HSE06 run on Sr₂TaNbF₁₄ (strontium tantalum niobium fluoride) (Pm), -1.5% biaxial strain in the (001) plane finished: calculated band gap = 6.94 eV